First-principles data

formula, symmetry, system, method, remark, ground-state charge of the core-segregated defect with E_F at the middle of the band gap [e], equilibrium charge state q in the bulk for E_F = E_VBM + E_g/2 [e], Fermi level above the bulk VBM at which the defect at the core changes between charge states +2 and 0 [eV]
CSi, "P6_3mc, No. 186", "C replacing Si at the C-core 90-degree Shockley partial dislocation in the basal plane, 4H polytype, Burgers vector 1/3⟨1-100⟩, line along ⟨11-20⟩, glide plane (0001), core structure: glide set, with the single-period reconstruction, one defect per 12.3 Å of line", HSE06 on r2SCAN geometries, not checked against measurements, 0.00, 0.00, 0.56